DFT results

Calculations on ScPdZnGa (space group F-43m) with DFT (r2SCAN) yield a reflectance at 450 nm of 36 %, a reflectance at 550 nm of 48 %, a reflectance at 633 nm of 57 % and a reflectance at 650 nm of 56 %. Calculations on Ca4Tl3Sn (space group P4/mmm) with DFT (r2SCAN) yield a reflectance at 450 nm of 48 %, a reflectance at 550 nm of 64 %, a reflectance at 633 nm of 77 % and a reflectance at 650 nm of 78 %. With DFT (r2SCAN), we obtain for Fe3Si (space group P63/mmc) a reflectance at 450 nm of 56 %, a reflectance at 550 nm of 57 %, a reflectance at 633 nm of 56 % and a reflectance at 650 nm of 56 %. Calculations on CdBi2 (space group I4_122) with r²SCAN+rVV10 yield a reflectance at 450 nm of 67 %, a reflectance at 550 nm of 65 %, a reflectance at 633 nm of 63 % and a reflectance at 650 nm of 62 %. With DFT (r2SCAN), we obtain for Ag2AuZn8 (space group C2/m) a reflectance at 450 nm of 76 %, a reflectance at 550 nm of 74 %, a reflectance at 633 nm of 73 % and a reflectance at 650 nm of 73 %. Calculations on Ag4Au3Sn (space group Immm) with DFT (r2SCAN) yield a reflectance at 450 nm of 58 %, a reflectance at 550 nm of 77 %, a reflectance at 633 nm of 83 % and a reflectance at 650 nm of 84 %. With DFT (r2SCAN), we obtain for TaW3Mo4 (space group Pmmm) a reflectance at 450 nm of 55 %, a reflectance at 550 nm of 54 %, a reflectance at 633 nm of 57 % and a reflectance at 650 nm of 59 %. Calculations on La2Ge2Te (space group R-3m) with r²SCAN+rVV10 yield a reflectance at 450 nm of 38 %, a reflectance at 550 nm of 42 %, a reflectance at 633 nm of 53 % and a reflectance at 650 nm of 55 %. With DFT (r2SCAN), we obtain for Rh7SnBi2Te2 (space group C2/m) a reflectance at 450 nm of 61 %, a reflectance at 550 nm of 62 %, a reflectance at 633 nm of 64 % and a reflectance at 650 nm of 63 %. With DFT (r2SCAN), we obtain for ordered Hf0.5Zr0.5Cu (space group P4/mmm) a reflectance at 450 nm of 43 %, a reflectance at 550 nm of 48 %, a reflectance at 633 nm of 52 % and a reflectance at 650 nm of 53 %. With DFT (r2SCAN), we obtain for HfRh2Sn2 (space group Pmmn) a reflectance at 450 nm of 45 %, a reflectance at 550 nm of 43 %, a reflectance at 633 nm of 46 % and a reflectance at 650 nm of 47 %. Calculations on SmRhZn (space group Pnma) with DFT (r2SCAN) yield a reflectance at 450 nm of 56 %, a reflectance at 550 nm of 56 %, a reflectance at 633 nm of 55 % and a reflectance at 650 nm of 55 %.